- iron titanium trioxide (space group P1̄, #2), start: r²SCAN+U: G₀W₀@r2SCAN+U band gap by G0W0 from r2SCAN+U 1.80 eV, least direct gap within one spin by G0W0 from r2SCAN+U 1.86 eV, splitting of the conduction edge between the spins by G0W0 from r2SCAN+U 0.00 eV, splitting of the valence edge between the spins by G0W0 from r2SCAN+U 0.00 eV
- Ni5Al6 (space group Immm): anisotropic Eliashberg theory in r2SCAN superconducting temperature by anisotropic Eliashberg theory in r2SCAN, with any correction for spin-orbit coupling 0.0 K
- La₃Ge₂Cl (space group C2/m, #12): r2SCAN bulk modulus 49 GPa
- CaFeF₅ (space group P2₁/c, #14): r2SCAN magnetic moment 0.00 μB/atom
- CdBeSe₂ (space group Pna2₁, #33): Boltzmann equation in r2SCAN share of the lattice thermal conductivity that is tunnelling between modes at 300 K by the Boltzmann equation in r2SCAN 1.82 %, ratio of the lattice thermal conductivity in r2SCAN at 300 K in the best direction to that in the worst 1.17, lattice thermal conductivity in r2SCAN at 300 K in the worst direction 6.08 W/(m K), mean width of the phonons, as a share of their frequency, in r2SCAN at 300 K 1.0 %, mean lattice thermal conductivity at 300 K by the Boltzmann equation in r2SCAN 6.65 W/(m K)
- ScNbPd2Sn2 (space group R3m): r2SCAN volume 20.6 Å³/atom
- Dy₂Ni₂In (space group P4/mbm, #127): r2SCAN+rVV10 volume 19.2 Å³/atom
- Y2Rh3Ga5 (space group Ibam): r2SCAN density 7.86 g/cm³, energy above competing phases -37 meV/atom, cohesive energy 4.75 eV/atom, states at Fermi level 0.37 per eV per atom
- CuPN₂ (space group I4̄2d, #122): a photodiode's simulation (drift-diffusion, with HSE06's gap and carriers and r2SCAN+rVV10's spectrum) (remark: for evenly absorbed light, since the calculation absorbs none) photodiode bandwidth 21.40 GHz, saturation current density 9354.6 A/cm²
- RbGaI₃ (space group P2₁/c, #14): HSE06 calculated band gap 3.42 eV
- NaHo₄S₅ (space group Immm, #71): r2SCAN density 6.73 g/cm³, energy above competing phases 1 meV/atom, states at Fermi level 0.29 per eV per atom
- TiSBr (space group Pmmn, #59), (013)-oriented surface: r2SCAN+rVV10 work function 5.22 eV
- TbMoFe₁₁ (space group Imm2, #44): r2SCAN+DMFT at 600 K with a fixed double counting, paramagnetic, with an assumed rate for phonons resistivity at 600 K by DMFT 89 μΩ cm
- HfCo₂B₂ (space group I4/mmm, #139): Meep, on r2SCAN contrast of the mask's dense lines 98.2 %, mask's difference in best focus between two pitches 5.8 nm
- BaAu₂O₄ (space group I4₁/a, #88): HSE06, on the structure from r2SCAN, of the electrons alone, at long wavelengths refractive index in HSE06 2.298, birefringence in HSE06 0.318
- CuIn₅Te₈ (space group C2, #5): r2SCAN+rVV10 shear modulus 16 GPa, Young's modulus 42 GPa